Pb2Sn2S3Se [R-3m], -4.5% uniaxial strain along [0001], other dimensions held by r2SCAN -> strain-induced change in total energy 14.19 meV per atom, uniaxial tensile stress (negative in compression) -3.899 GPa
BaZnCuSi [R3m] by r2SCAN -> ΔH<sub>f</sub> -0.26 eV/atom